First-principles data

Within transition-state theory on HSE06-D3(BJ)//r2SCAN+rVV10, the reaction O-H* + Hf(NMe2)4 → O-Hf(NMe2)3* + HNMe2 (Hf(NMe2)4 = tetrakis(dimethylamido)hafnium) at a full inhibitor layer of acetic acid (bound by AcOH + OH* → C2H3O2* + H2O; 4.5 per nm²), less one molecule per cell, on hydroxylated m-ZrO2(-111) with 4.5 × 10¹⁴ bridging OH/cm² (1.33 nm² surface unit cell, gas-phase pressure of 10 Pa) (remark: not checked against measurements; from a constrained structure, not a true saddle; with estimated vibrations) is found to have a log10 of the net rate per site in s⁻¹, ignoring competing reactions (150 °C) of 3.8, a log10 of the net rate per site in s⁻¹, ignoring competing reactions (250 °C) of 1.8 and a log10 of the net rate per site in s⁻¹, ignoring competing reactions (350 °C) of 0.2.
The reaction C4H9S* + NH3 → BuSH + NH2* at a full inhibitor layer of butanethiol (bound by BuSH → C4H9S* + ½ H2; 6.1 per nm²) on clean copper (111) surface (1.48 nm² surface unit cell, gas-phase pressure of 10 Pa) was studied in transition-state theory on r2SCAN+rVV10 (remark: this method missed its lab check on layers' densities and losses; a higher saddle may lie on the way; other bonds change too), where its log10 of the net rate per site in s⁻¹, ignoring competing reactions (150 °C) equals -21.7, its log10 of the net rate per site in s⁻¹, ignoring competing reactions (250 °C) equals -16.4, its log10 of the net rate per site in s⁻¹, ignoring competing reactions (350 °C) equals -12.8 and its log10 of the net rate per site in s⁻¹, ignoring competing reactions (450 °C) equals -10.4.